Computed values

Q: What does r2SCAN give for a Ga atom (bonded to 4 O; to 5 O without the defect; 2.50 Å from the defect) at an O vacancy holding one H (charge +1; as H on metal; the missing O was bonded to 3 Ga; nearest metals Ga at 1.8 Å, Ga at 1.9 Å, Ga at 2.5 Å, Zn at 3.4 Å and Zn at 3.6 Å) in amorphous gallium-zinc oxide (1:2 Ga:Zn) (remark: such values missed their lab check; a learned potential made the glass; includes a lasting rearrangement of the glass; the sign means little, as η is near 1)?
A: The ⁷¹Ga NMR quadrupolar coupling parameter C_Q is -20.0 MHz and the quadrupolar asymmetry is 0.99.

Task: estimate the r2SCAN+rVV10 with HSE06 band edges result for Te on Se's site in cristobalite-like GeSe2 (I-42d) (in the growth that favours it most, with chemical potentials relative to the elements of 0 eV for Te and -0.39 eV for Se) (remark: not checked against measurements).
Answer: ΔE_f(q = +1) with the Fermi energy at the VBM -0.09 eV, ΔE_f(q = 0) with the Fermi energy at the VBM 0.14 eV, ΔE_f(q = -1) with the Fermi energy at the VBM 2.38 eV, ΔE_f(q = -2) with the Fermi energy at the VBM 4.20 eV and formation energy (E_F = E_g/2) 0.14 eV